{"formula": "hexagonal gallium nitride", "case": "complex of Cd replacing Ga and Cd replacing Ga, charge +1, spin 3/2, about C1 symmetry, nucleus: Ga with 4 N at 1.94 to 1.95 Å, 3.85 Å from the atom with the most spin, mean of 2 alike", "xc": "r2SCAN on HSE06 geometries", "e²qQ/h for ⁶⁹Ga [MHz]": 5.00, "N↑ − N↓ in the atom's Voronoi cell [electrons]": -0.003}